Crystal	Space group	Case	Method	Remark	Result
SrCaAg₂	P4/mmm, tetragonal	-	r²SCAN	-	ΔHf -0.26 eV per atom
V4W3Cr	P4/mmm	(110) surface, 4.3 Å film	r²SCAN	-	density of states N(E) averaged over approximately EF ± 0.2 eV 1.503 states/eV per atom
HfSeHBr	R3m, rhombohedral	two-dimensional crystal, 2 monolayers	MACE-MPA-0+D3(BJ) (machine-learned potential)	-	cleaving energy 0.39 J/m2
Rh2Ga5	P-1	neutral Ga vacancy (9-fold site), 28-atom cell, Rh-rich	SevenNet-l3i5 (machine-learned potential)	-	ΔEf 0.21 eV
NiV₂F₁₂	P1̄, triclinic	two-dimensional crystal, number of layers: 1	rVV10	doubtful	electron effective mass m* 7.42 m0
Cd₃HgSe₄	Pm, monoclinic	neutral v_{Se} (site 1 of 4), 32-atom host supercell	HSE	-	computed largest energy gap near the Fermi level 1.706 eV; computed occupied-unoccupied gap 1.706 eV
tetragonal InTe	I4/mcm	Hf substituting for In (10-fold site), 1 in 16	r2SCAN+SOC	-	computed occupied-unoccupied gap 0.000 eV
Ti4GaC2S	P-6m2	(11-20) surface, 7.8 Å film	GGA-PBEsol	-	density of states N(E) averaged over approximately EF ± 0.2 eV 0.612 states/eV per atom
Mg₆In₂Ga(101̄0) surface	P6̄2m, hexagonal	d_slab = 6.9 Å	DFT-LDA	doubtful: the k-mesh, or the interpolation on it, may be too coarse	density of states N(E) averaged over approximately EF ± 0.2 eV 0.254 states/eV per atom
LaZnAl	P4/nmm	In substituting for Al, 1 in 8	r²SCAN	-	density of states N(E) averaged over approximately EF ± 0.4 eV 0.721 states/eV per atom
Na₄BaAs₂	R3̄m, rhombohedral	-	DD-PBE0	-	computed largest energy gap near the Fermi level 1.210 eV; computed occupied-unoccupied gap 1.210 eV
NaRhSe2	R-3m	-	HSE	-	cell volume per atom 20.3 Å³ per atom
GaAl₄P₂As₃	R3m, rhombohedral	Ge_{Ga}, 1/4 substitution	r²SCAN	-	cell parameter a 3.963 Å; c-axis length 48.32 Å; average bond length at the dopant site (4 nearest neighbors) 2.445 Å; change in average atomic volume 0.081 %
Ba₂Se₃(010) surface	Cmc2₁, orthorhombic	d_slab = 17.6 Å	HSE	-	computed lowest direct band-gap energy E_dir 2.446 eV
NbV₂C₂(112̄0) surface	R3̄m, rhombohedral	d_slab = 7.5 Å	GGA-PBEsol	-	specific surface energy 3.41 J/m2
yttrium(III) selenide (Y₂Se₃)	C2/c, monoclinic	(010) slab, d_slab = 12.0 Å	SevenNet-0+D3(BJ) (machine-learned potential)	-	specific surface energy 0.66 J/m2